Simulation summary

compound	space group	system	method	result
C15 ScAl2	Fd-3m	at 10 GPa	PET-OMAD-S (machine-learned potential)	lowest optical phonon at the zone centre (negative if imaginary) 162.5 cm⁻¹
Ho2VPO8	I-4m2	-	PBE+U	formation energy -3.36 eV per atom
Sc3InGa2N6	P3m1	-	DFT (PBEsol)	elastic Debye temperature 645.1 K
TiTaSe2Te2	P-6m2	-	rVV10	volume 25.6 Å³ per atom
rhombohedral BaTiO3	-	-0.8% biaxial strain in the (0001) plane	PET-MAD-S 1.6 (machine-learned potential)	energy relative to the unstrained cell 1.608 meV/atom; mean in-plane stress, positive in tension -2.522 GPa
TiRu2Al	P4/mmm	+2% uniaxial strain along [001]	DFT (PBEsol)	density of states within about 0.2 eV of the Fermi level 0.618 states/eV per atom; mean Fermi velocity 3.903 10⁵ m/s; energy relative to the unstrained cell 5.117 meV/atom; uniaxial stress, positive in tension 5.953 GPa
Ti2ZrNbGe2Si6	C222	+0.8% biaxial strain in the (010) plane	DFT (PBEsol)	lattice constant a 4.937 Å; lattice constant b 8.670 Å; lattice constant c 8.494 Å; density 5.422 g/cm³; mean distance to the nearest neighbour 2.582 Å; shortest distance from Nb to its first shell of neighbours 2.603 Å
AlCoPtNi	Pmm2	-	DFT (PBEsol)	density 11.47 g/cm³; mean distance to the nearest neighbour 2.533 Å; lattice constant a 2.668 Å; lattice constant b 3.549 Å; lattice constant c 5.193 Å; mean distance from the Al site to its 12 nearest neighbours 2.579 Å